We ran PET-OMat-S (machine-learned potential) on Hf3VRh4 (I4/mmm) and found that its heat of formation is -0.66 eV/atom.